{"compound": "sodium-doped ZrO₂ in the polar Pca2_1 phase, Na on 6.25% of cation sites with compensating V_O on 4.69% of O sites", "system": "at zero stress, single quasirandom Zr₃₀Na₂O₆₁ supercell without domain walls, tensor axes: 1 long axis, 3 along P (P = 0 in fluorite)", "method": "HSE06 hybrid DFT", "remark": "not checked against measurements", "elastic constant C11 [GPa]": 316, "elastic constant C22 [GPa]": 349, "elastic constant C33 [GPa]": 358, "elastic constant C23 [GPa]": 119, "elastic constant C13 [GPa]": 95, "elastic constant C12 [GPa]": 120}
{"compound": "Ca- and Ta-codoped o-Hf₀.₅Zr₀.₅O₂ (Pca2₁), Ca at 6.25% and Ta at 12.5% of the cation sublattice", "system": "at zero stress, single quasirandom Hf₁₃Zr₁₃Ta₄Ca₂O₆₄ supercell without domain walls, tensor axes: 1 long axis, 3 along P (P = 0 in fluorite)", "method": "DFT-LDA", "remark": "not checked against measurements", "elastic constant C11 [GPa]": 394, "elastic constant C22 [GPa]": 385, "elastic constant C33 [GPa]": 362, "elastic constant C23 [GPa]": 132, "elastic constant C13 [GPa]": 127, "elastic constant C12 [GPa]": 161}
{"compound": "wurtzite GaN alloyed with Be and Ge at 4.17% and 4.17% of the cation sites, respectively", "system": "fully relaxed, single Ga₄₄Be₂Ge₂N₄₈ SQS, single domain", "method": "r2SCAN+rVV10", "remark": "not checked against measurements", "elastic constant C11 [GPa]": 366, "elastic constant C12 [GPa]": 135, "elastic constant C13 [GPa]": 97, "elastic constant C33 [GPa]": 404, "elastic constant C44 [GPa]": 98}
{"compound": "wurtzite AlN alloyed with Ga and Gd at 4.17% and 4.17% of the cation sites, respectively", "system": "fully relaxed, single Al₄₄Ga₂Gd₂N₄₈ SQS, single domain", "method": "DFT-LDA", "remark": "not checked against measurements", "elastic constant C11 [GPa]": 366, "elastic constant C12 [GPa]": 143, "elastic constant C13 [GPa]": 117, "elastic constant C33 [GPa]": 348, "elastic constant C44 [GPa]": 105}
{"compound": "polar orthorhombic Pca21 phase of ZrO₂ in which aluminum replaces 6.25% of the cations, filling consecutive cation planes normal to c one at a time, and 1.56% of the oxygen atoms are removed for charge balance", "system": "mechanically free, Zr₃₀Al₂O₆₃ cell, monodomain, long axis as 1, polarization as 3, sign of P taken from the fluorite reference", "method": "DFT (PBEsol)", "remark": "not checked against measurements", "elastic constant C11 [GPa]": 322, "elastic constant C22 [GPa]": 366, "elastic constant C33 [GPa]": 367, "elastic constant C23 [GPa]": 125, "elastic constant C13 [GPa]": 101, "elastic constant C12 [GPa]": 128}
{"compound": "wurtzite GaN alloyed with Zn and Hf at 8.33% and 8.33% of the cation sites, respectively", "system": "(0001) film, +2% biaxial strain, one Ga₄₀Zn₄Hf₄N₄₈ SQS, single-domain", "method": "r2SCAN meta-GGA", "remark": "not checked against measurements", "elastic constant C11 [GPa]": 298, "elastic constant C12 [GPa]": 108, "elastic constant C13 [GPa]": 96, "elastic constant C33 [GPa]": 297, "elastic constant C44 [GPa]": 91}
{"compound": "polar orthorhombic (Pca21) ZrO2 with Gd on 12.5% of the cation sites and compensating vacancies on 3.12% of the O sites", "system": "(001) film at +2% biaxial strain, one quasi-random Zr28Gd4O62 cell, single domain, axis 1 the long one and 3 along the polarization as counted from fluorite", "method": "DFT (PBEsol)", "remark": "not checked against measurements; a more distorted form of the stress-free polar phase is lower", "elastic constant C11 [GPa]": 256, "elastic constant C22 [GPa]": 315, "elastic constant C33 [GPa]": 320, "elastic constant C23 [GPa]": 109, "elastic constant C13 [GPa]": 88, "elastic constant C12 [GPa]": 86}
{"compound": "polar orthorhombic (Pca21) HfO2 with Mg on 3.12% of the cation sites and Mo on 3.12% of the cation sites", "system": "stress-free, one quasi-random Hf30MgMoO64 cell, single domain, axis 1 the long one and 3 along the polarization as counted from fluorite", "method": "r2SCAN meta-GGA", "remark": "not checked against measurements", "elastic constant C11 [GPa]": 336, "elastic constant C22 [GPa]": 396, "elastic constant C33 [GPa]": 393, "elastic constant C23 [GPa]": 124, "elastic constant C13 [GPa]": 92, "elastic constant C12 [GPa]": 124}
{"compound": "polar orthorhombic ZrO₂ (space group 29) with a cation-site Sn fraction of 6.25%", "system": "single-domain (111) epitaxial film at +2% in-plane biaxial strain, single Zr₃₀Sn₂O₆₄ SQS, 1 ∥ long axis, 3 ∥ polarization defined relative to the fluorite phase", "method": "DFT-LDA", "remark": "not checked against measurements", "elastic constant C11 [GPa]": 295, "elastic constant C22 [GPa]": 367, "elastic constant C33 [GPa]": 359, "elastic constant C23 [GPa]": 113, "elastic constant C13 [GPa]": 79, "elastic constant C12 [GPa]": 109}
{"compound": "yttrium-doped HfO₂ in the polar Pca2_1 phase, Y on 12.5% of cation sites with compensating V_O on 3.12% of O sites", "system": "single-domain (001) epitaxial film at +2% in-plane biaxial strain, single Hf₂₈Y₄O₆₂ SQS, 1 ∥ long axis, 3 ∥ polarization defined relative to the fluorite phase", "method": "DFT-LDA", "remark": "not checked against measurements", "elastic constant C11 [GPa]": 309, "elastic constant C22 [GPa]": 361, "elastic constant C33 [GPa]": 354, "elastic constant C23 [GPa]": 119, "elastic constant C13 [GPa]": 108, "elastic constant C12 [GPa]": 109}
{"compound": "polar orthorhombic (Pca21) ZrO2 with Y on 6.25% of the cation sites and Mo on 3.12% of the cation sites", "system": "stress-free, one quasi-random Zr29Y2MoO64 cell, single domain, axis 1 the long one and 3 along the polarization as counted from fluorite", "method": "r2SCAN+rVV10", "remark": "not checked against measurements", "elastic constant C11 [GPa]": 340, "elastic constant C22 [GPa]": 367, "elastic constant C33 [GPa]": 359, "elastic constant C23 [GPa]": 118, "elastic constant C13 [GPa]": 99, "elastic constant C12 [GPa]": 129}
{"compound": "polar orthorhombic (Pca21) ZrO2 with Ge on 3.12% of the cation sites and Ce on 3.12% of the cation sites", "system": "stress-free, one quasi-random Zr30GeCeO64 cell, single domain, axis 1 the long one and 3 along the polarization as counted from fluorite", "method": "DFT-LDA", "remark": "not checked against measurements", "elastic constant C11 [GPa]": 374, "elastic constant C22 [GPa]": 385, "elastic constant C33 [GPa]": 373, "elastic constant C23 [GPa]": 135, "elastic constant C13 [GPa]": 125, "elastic constant C12 [GPa]": 155}
{"compound": "polar orthorhombic (space group No. 29) HfO₂ with Ca on 3.12% of cation sites, compensating V_O on 1.56% and uncompensated V_O on 3.12% of O sites", "system": "at zero stress, single quasirandom Hf₃₁CaO₆₁ supercell without domain walls, tensor axes: 1 long axis, 3 along P (P = 0 in fluorite)", "method": "DFT-LDA", "remark": "not checked against measurements", "elastic constant C11 [GPa]": 396, "elastic constant C22 [GPa]": 383, "elastic constant C33 [GPa]": 371, "elastic constant C23 [GPa]": 134, "elastic constant C13 [GPa]": 133, "elastic constant C12 [GPa]": 164}